Computed values

According to r2SCAN+rVV10, Al2SbP [I-42d] has a nearest neighbours (Al–P) of 2.39 Å and a nearest neighbours (Al–Sb) of 2.65 Å.
At the DFT (r2SCAN) level, BaAgO2 [Cmcm] shows a nearest neighbours (Ag–O) of 2.09 Å and a nearest neighbours (Ba–O) of 2.60 Å.
According to DFT (r2SCAN), Ce7Rh3 [P63mc] has a nearest neighbours (Ce–Rh) of 2.81 Å.
According to r2SCAN+rVV10, C22H14O3 [P-1] has a nearest neighbours (C–H) of 1.08 Å, a nearest neighbours (C–O) of 1.22 Å and a nearest neighbours (C–C) of 1.36 Å.